Computed values

compound & symmetry & case & functional & result & observed \\
\hline
HfTc4C5 & P6_3/mmc & - & r2SCAN meta-GGA & average volume per atom 10.3 A^3/atom & - \\
Sn2Si & C222_1 & - & r2SCAN meta-GGA & D_calc 4.60 g/cm^3; decomposition energy (negative if stable) 150 meV/atom; atomization energy per atom 3.55 eV/atom & - \\
AlMo3O6 & R-3 & - & r2SCAN meta-GGA & D_calc 5.72 g/cm^3; decomposition energy (negative if stable) 64 meV/atom; atomization energy per atom 5.94 eV/atom & - \\
Ba5AuSb3 & P6_3/mcm & - & r2SCAN meta-GGA & incompressibility 30 GPa & - \\
Fe3Ge & I4/mmm & - & r2SCAN+rVV10 & ΔHf -0.05 eV/atom & - \\
Nb3Mn5Al2 & I4/m & double counting: fixed, bands: r2scan, kelvin: 600 & r2SCAN+DMFT at 600 K with a fixed double counting, paramagnetic & energy gap from paramagnetic DMFT 0.0 eV; largest PM-state long-lived site magnetic moment along one axis calculated with DMFT 0.98 μ_B; largest DMFT instantaneous local moment m_inst along the spin quantisation axis 2.14 μ_B & - \\
CuNiF7 & P-1 & - & HSE06 hybrid DFT & calculated E_gap 1.87 eV & - \\
CuGe2As3 & Cc & - & r2SCAN meta-GGA & average volume per atom 22.0 A^3/atom & - \\
Ag2BeF6 & P2/c & - & r2SCAN meta-GGA & net magnetic moment μ 0.00 μB/atom & - \\
Mg2NbN3 & Amm2 & - & r2SCAN meta-GGA & shear modulus of elasticity 27 GPa; tensile modulus 72 GPa & - \\
AuRuF7 & P2_1/m & - & r2SCAN+rVV10 & average volume per atom 14.8 A^3/atom & - \\
NaInO2 (sodium indate) & R-3m & - & HSE06 hybrid DFT & calculated E_gap 3.59 eV & band gap = 3.9 eV (powder) \\